DFT results

## YAu2Al3 (No. 191)
DFT (PBEsol) results
bulk resistivity at room temperature: 16.5 μΩ cm

## magnesium selenide (MgSe) (No. 160)
SCAN+rVV10 results
mean atomic volume: 25.9 A^3/atom

## Hf3Zn2In (No. 123)
MACE-MPA-0 (machine-learned potential) results
E_form: -0.17 eV/atom

## MoW3O12 (No. 6), +0.8% equibiaxial strain in (001)
DFT (PBEsol) results
remark: doubtful: two programs disagree under PBEsol
calculated electronic band gap: 0.94 eV

## K3RbGe2As4 (No. 8), [100] axis strained uniaxially by +2%
DFT (PBEsol) results
remark: without LO-TO splitting
maximum zone-center phonon frequency (no LO-TO splitting): 268 cm⁻¹

## Ni3S (Cmcm)
DFT (PBEsol) results
mean atomic volume: 11.2 A^3/atom

## AgGa2AsSe2 (No. 119)
HSE06 hybrid DFT results
calculated minimum direct band gap: 0.911 eV

## CuSbN2 (No. 122)
WC results
calculated electronic band gap: 0.00 eV

## AgCdGaSe3 (No. 8)
HSE06 hybrid DFT results
calculated electronic band gap: 0.83 eV

## Cs2SrCaBr6 (No. 225)
DFT (PBEsol) results
calculated electronic band gap: 4.26 eV

## copper aluminum oxide (CuAlO2) (No. 12)
DFT (PBEsol) results
G_VRH: 82.44 GPa
Young's modulus E in the Hill approximation: 214.9 GPa
c11: 301.7 GPa
c12: 77.13 GPa
c13: 94.57 GPa
c33: 581.0 GPa

## Ga2SnSiSe2 (R3m)
rVV10 results
E_form: -0.27 eV/atom

## BaMoF6 (R-3m)
PBEsol+U results
total magnetic moment per atom: 0.25 μB per atom

## NbVO5 (Pnma)
r2SCAN meta-GGA results
mean atomic volume: 16.5 A^3/atom

## Ta2V3Cr (No. 166)
r2SCAN meta-GGA results
remark: without LO-TO splitting
maximum zone-center phonon frequency (no LO-TO splitting): 395 cm⁻¹

## Sc2In2GaN5 (No. 160)
DFT (PBEsol) results
softest optical mode frequency at q = 0 (negative if unstable): 76.81 cm⁻¹
average high-frequency dielectric constant: 9.356
lattice thermal conductivity κ⊥ (normal to c) at room temperature: 5.683 W/(m·K)
isotropically averaged refractive index n(λ → ∞): 3.059